Calculated properties

formula; space group; method; result
cubic Pb₄Te₃S; Pm3̄m; DFT-PBE; calculated band gap 0.00 eV
tetragonal Zn₂HgTe₃; I4̄m2; Stillinger-Weber (force field); "shear modulus (Hill average) 17.69 GPa; Young's modulus (Hill average) 47.31 GPa; elastic constant C11 77.22 GPa; elastic constant C12 31.35 GPa; elastic constant C13 37.99 GPa; elastic constant C33 66.25 GPa"